Simulation summary

crystal; space group; system; functional; remark; result
alpha-quartz SiO2; P3221; C on O's site next to interstitial F, in its lowest form at each charge; r2SCAN; not checked against measurements; "lowest principal value of the elastic dipole (positive if it expands the crystal) (charge +1, Fermi level at the valence band top) -0.1 eV; middle principal value of the elastic dipole (positive if it expands the crystal) (charge +1, Fermi level at the valence band top) 3.7 eV; highest principal value of the elastic dipole (positive if it expands the crystal) (charge +1, Fermi level at the valence band top) 5.5 eV"
Cl_O in a-InGaZnO4; -; O site with d(O–Ga) = 1.83 Å and d(O–In) = 2.11, 2.18, 2.27 Å in the defect-free cell; r2SCAN; "a learned potential made the glass; not checked against measurements; one site in one model; a lower form of another sort isn't counted"; "reaction energy of filling the O vacancy (negative if favourable) (from ½Cl2, charge 0 when empty and +1 when filled, Fermi level at the conduction band minimum) -1.26 eV; reaction energy of filling the O vacancy (negative if favourable) (from ½Cl2, charge +2 when empty and +1 when filled, Fermi level at the conduction band minimum) -1.37 eV"
clean NiSi(010) (Pnma setting, b the shortest axis); -; W atom (bonded to O and 4 Cl, and to Si and Ni of the surface) of intact adsorbed WOCl4, θ = 0.89 nm⁻²; r2SCAN on r2SCAN+rVV10 geometries; "the thin slab distorts; the surface is metastable, as it has a lower form; at best metastable, as a reacted form is lower"; "Bader charge of W (ground state) 1.80 e; Bader charge of W (with the core hole, counting its charge) 1.38 e; adsorbate's gain of Bader electrons with the core hole (which overstates the charge transfer) 1.22"
clean bixbyite In2O3(111); -; reaction In* + 3 HCl(g) + en(g) → In vacancy holding 3 H + InCl3(en)(g) (en = ethylenediamine) at a top In atom (originally bonded to 5 O), A = 1.78 nm² per surface cell; ωB97M-V//r2SCAN+rVV10; "not checked against measurements; the last uptake includes an O atom's return to its site"; overall reaction energy per atom removed -3.19 eV